zinc-blende mercury telluride, Hg-site Fe (FeHg), substituted fraction x = 1/16; N12 (remark: doubtful: the moment doesn't fit the electron count, so bands are partly filled on this k-mesh); net spin moment of the cell 3.743 μB; largest spin moment on one atom 2.822 μB
Al$_2$BAs$_3$ (space group Imm2); HSE06; volume 19.5 Å³/atom